cubic Bi1 K3 S3 (111) in P2$_{1}$3 / r²SCAN+rVV10 / surface energy σ: 0.43 J/m²
Ba2CuS3 in Immm, (110) surface / r²SCAN+rVV10 / surface energy σ: 0.59 J/m²
hexagonal Mg1 N2 W1 in P-6m2 / DFT (r2SCAN) / formation enthalpy: -1.03 eV per atom
orthorhombic Al2 As1 Ga3 O10 in Pmn2$_{1}$ / r²SCAN+rVV10 / net magnetization: 0.00 Bohr magnetons per atom